Simulation summary

| crystal | space group | system | method | result |
|---|---|---|---|---|
| 1T-TaS₂ | P-3m1 | - | optB88-vdW | average DOS within approximately ±0.2 eV of the Fermi level 0.541 states/eV per atom; ⟨v_F⟩ 4.935 10⁵ m/s |
| TiAl2Si | Cmcm | - | SCAN | average DOS within approximately ±0.2 eV of the Fermi level 0.291 states/eV per atom |
| trigonal TiHf₂S₂Se₄ | P3m1 | -4.5% biaxial strain in the (0001) plane, other dimensions held | HSE06+D3(BJ) | average DOS within approximately ±0.2 eV of the Fermi level 0.091 states/eV per atom |
| ScCu3 | Fm-3m | - | HSE06 | average DOS within approximately ±0.2 eV of the Fermi level 0.533 states/eV per atom; ⟨v_F⟩ 6.345 10⁵ m/s |
| IrRh | P4/mmm | - | r2SCAN+rVV10 | average DOS within approximately ±0.2 eV of the Fermi level 1.045 states/eV per atom; ⟨v_F⟩ 6.240 10⁵ m/s; direction-averaged ω_p 10.03 eV; Drude plasma frequency for light polarized in the basal plane 10.11 eV; free-carrier plasma energy in the c direction 9.888 eV; orientationally averaged ρλ figure of merit 3.674 10⁻¹⁶ Ω m² |
| rhombohedral NiRu₃Sc₂ | R-3m | - | M06-SX | average DOS within approximately ±0.2 eV of the Fermi level 0.295 states/eV per atom |
| CaScCu2Si2 | P-3m1 | on the lattice of CaScCu2Ga2 | HSE06 | average DOS within approximately ±0.2 eV of the Fermi level 0.255 states/eV per atom |
| δ-Ni₂Al₃ | - | - | optB88-vdW | average DOS within approximately ±0.2 eV of the Fermi level 0.266 states/eV per atom |